am-InGaZnO₄, Zn atom (bonded to 4 O at 1.92 to 2.13 Å), defect-free, melt-quenched sample 8 by HSE06 on r2SCAN geometries (remark: such values missed their lab check; a learned potential made the glass) => quadrupole coupling C_Q of ⁶⁷Zn 30.6 MHz
adsorbate-free Ru(0001), recoil ejection of Ru from the surface, E_recoil = 8.643 eV, directed along the outward normal, on the topmost Ru (9 Ru–Ru bonds to the slab), A_cell = 0.76 nm², T = 0 K, single run by r2SCAN molecular dynamics => kinetic energy of the Ru along the normal (at 137.6 fs) 1.07 eV, kinetic energy of the Ru along the normal (at 173.6 fs) 0.77 eV, kinetic energy of the Ru along the normal (at 215.6 fs) 0.62 eV
hcp Ca (space group P6₃/mmc, hexagonal) by PBEsol + Boltzmann transport with electron-phonon scattering (remark: the same calculation in r2SCAN missed its lab check on Hall coefficients for a constant mean free path; the functionals disagree on the Hall coefficient's sign) => ordinary weak-field Hall coefficient at 295 K (negative if electron-like) (field along a) 0.989 ×10⁻¹⁰ m³/C, ordinary weak-field Hall coefficient at 295 K (negative if electron-like) (field along c) 2.31 ×10⁻¹⁰ m³/C, ordinary weak-field Hall coefficient at 295 K (negative if electron-like) (averaged over directions) 1.43 ×10⁻¹⁰ m³/C, phonon-limited Hall mobility at 295 K (from the means over directions) 17 cm²/(V s)
rutile modification of TiO₂, (110) film clamped to the lattice of IrO2, space group Cmm2, the ideal rutile cell's axes a ≤ b by PBEsol on r2SCAN+rVV10 geometries (remark: not checked against measurements) => mean Born effective charge of Ti along a 6.29 e, mean Born effective charge of Ti along b 6.29 e, mean Born effective charge of Ti along c 6.25 e, mean Born effective charge of O along a -3.14 e, mean Born effective charge of O along b -3.14 e, mean Born effective charge of O along c -3.12 e
tantalum nitride (Ta₃N₅) (space group Cmcm, orthorhombic), interstitial F (Fᵢ) by r2SCAN with HSE06 band edges (remark: a lower state may be missing; the guest may have taken a host atom's site; a further charge may be stable) => highest stable charge 3 e
MoO₂Cl₂ on the Si-terminated (110) surface of Mo₃Si by detailed balance with unit sticking on rev-vdW-DF2 (remark: this method missed its lab check on binding energies) => log10 of the desorption rate constant in s⁻¹ (200 °C) -12.4, log10 of the desorption rate constant in s⁻¹ (300 °C) -7.0, log10 of the desorption rate constant in s⁻¹ (400 °C) -3.3
methylated amorphous SiO2 (a model of SiOCH), with 2.8 Si-CH3 and 1.4 OH per nm², reaction O-H* + Ru(acac)3 → O-Ru(acac)2* + Hacac (Ru(acac)3 = tris(acetylacetonato)ruthenium) at a full inhibitor layer of acetic acid (bound by AcOH + OH* → C2H3O2* + H2O; 0.7 per nm²), 1.45 nm² cell by HSE06-D3(BJ)//r2SCAN+rVV10 (remark: not checked against measurements; one patch of a glass that a learned potential made; the slab may have a lower form) => transition-state energy (relative to the separated reactants) 1.33 eV, reaction energy (from the separated reactants to the adsorbed products) 0.12 eV, reaction energy (from the separated reactants to the separated products) 1.42 eV
HfCl4 adsorbed on fluorinated α-Al2O3(0001), with 15.3 bridging F per nm², coverage 0.73 per nm², intact by r2SCAN+rVV10 => shortest nonbonded distance from adsorbate Hf to surface F 3.93 Å, largest change in Hf-Cl bond length on adsorption 0.002 Å
amorphous phase of In-Ga-Zn-O with 1:1:2 cation stoichiometry, O atom (bonded to 1 In and 2 Zn; 2.95 Å from the defect) at interstitial H (charge -1; as H on metal; nearest metals Zn at 1.7 Å, In at 1.9 Å, Zn at 3.2 Å, Ga at 3.3 Å and Ga at 3.3 Å) by r2SCAN (remark: such values missed their lab check; a learned potential made the glass; usually not the lowest form at this charge) => quadrupole coupling C_Q of ¹⁷O 3.68 MHz, field-gradient asymmetry η 0.60
Mo(110), with half a layer of O in threefold hollows (2×1), surface Mo atom (bonded to 2 O and 10 Mo, and to F of the adsorbate; 1.1 Å below the adsorbate-free surface's top heavy atom; one of 2 alike) beside reacted XeF2 (split into Xe (with no bond to the surface) and 2 × F (on Mo)), coverage 0.89 per nm² by r2SCAN ΔSCF on r2SCAN+rVV10 geometries (remark: its lab check passed, but had no case like this; other products may be lower) => core-level Mo 3d5/2 binding energy (from the Fermi level, calibrated to one measured line) 228.39 eV, core-level Mo 3d5/2 binding-energy shift (relative to the substrate's own line) 0.49 eV, initial-state part of the Mo 3d5/2 shift (relative to the substrate's own line) 0.62 eV, final-state (screening) part of the Mo 3d5/2 shift (relative to the substrate's own line) -0.13 eV
a-HfO₂ slab with 6.7 surface OH per nm², reaction Zr(NMe2)4 → ZrC8H24N4(H)* (in which the surface's O-H bond parts, with what it took from the surface in brackets; Zr(NMe2)4 = tetrakis(dimethylamido)zirconium), surface cell area 1.19 nm², p = 10 Pa by transition-state theory on r2SCAN+rVV10 (remark: this method missed its lab check on sticking probabilities; from a constrained structure, not a true saddle; one patch of a glass that a learned potential made; with estimated vibrations) => log10 of the reverse rate constant in s⁻¹ (250 °C) 7.0, log10 of the forward rate per site in s⁻¹, ignoring the reverse reaction (250 °C) 4.1
Si, vacancy-Cl pair (V_Si–Clᵢ), total magnetization (μB): 1 for q = +2, 0 for q = +1 by r2SCAN (remark: may be a broken-symmetry spin state; one charge would lose its carrier to a band; such barriers missed their lab check, and real ones can be far lower) => classical capture barrier from the configuration-coordinate curves (hole capture at charge +1) 0.07 eV, Marcus capture barrier (hole capture at charge +1) 0.07 eV